reaction AlCpI2* → AlCpI* + I* on Al-terminated D023-ZrAl3(110) by rev-vdW-DF2 (remark: this method puts whole depositions too far uphill) -> reaction energy for separately adsorbed reactants and products -0.29 eV
O-covered Re(0001) (1.0 O atoms per nm² on the terrace), etch step *Re + *O → ReO(g) (the Re is an adatom, and takes O from the terrace), 1.05 nm² supercell by RPBE//r2SCAN+rVV10 (remark: not checked against measurements) -> energy of reaction to the adsorbed products, desorption energy not included 0.86 eV, ΔE_r to the lowest-energy adsorbed product found 0.41 eV
the reaction Ir(acac)(CO)2* → Ir(acac)(CO)* + CO* on Ir(100), acac: acetylacetonate by r2SCAN+rVV10//rev-vdW-DF2 (remark: this method puts whole depositions too far uphill) -> reaction energy for separately adsorbed reactants and products -0.86 eV
(110) surface of RuAl with 1.0 terrace F per nm², etch step *RuF3 + *F → RuF4(g) (the Ru is an adatom, and takes F from the terrace), 1.00 nm² supercell by rev-vdW-DF2//r2SCAN+rVV10 (remark: not checked against measurements; its electronic state is in doubt; r2SCAN+rVV10's magnetism here may be an artefact; the open-shell product is less sure) -> reaction energy including product desorption 5.72 eV, product desorption energy 4.72 eV, desorption energy of the gas-phase product from its most stable adsorbed configuration found 5.17 eV
elementary step *AlH2(N(CH3)3) → *AlH2 + *N(CH3)3 on the (111) surface of platinum by RPBE//rev-vdW-DF2 (remark: this method puts whole depositions too far uphill; a pose with a barely broken bond is lower; a bond is so stretched that an adsorbate may be little more than its pieces) -> reaction energy for separately adsorbed reactants and products -2.31 eV
reaction Cu(dmap)2* → Cu(dmap)* + dmap* on Al-terminated θ-CuAl2(001), dmap: 1-dimethylamino-2-propoxide by rev-vdW-DF2 (remark: this method puts whole depositions too far uphill; a bond is so stretched that an adsorbate may be little more than its pieces) -> reaction energy for separately adsorbed reactants and products -0.98 eV
reaction CHCHC* → CHC* + CH* on Ni-terminated δ-Ni2Si(100) (axes b < a < c) precovered with 15.3 Si per nm², supercell area of 1.05 nm² by RPBE//rev-vdW-DF2 (remark: not checked against measurements) -> reaction energy for separately adsorbed reactants and products -0.09 eV
LaAlO3 glass, reaction Al-O + H2 → Al-H + H-O of one molecule with one Al-O bond, at one 1.71 Å bond selected for low product energy, attacked Al coordinated by 4 O, leaving O by 1 Al and 2 La, its other bonds at 128° and 130° to the breaking bond by rev-vdW-DF2 on r2SCAN+rVV10 geometries (remark: the same calculation in r2SCAN+rVV10 missed its lab check on reaction energies; a learned potential made the glass; other bonds change too; the search is unsure in glasses with a metal; the molecule splits at another bond first; the attacked bond doesn't fully break) -> E(product) − E(empty glass) − E(free molecule) 0.03 eV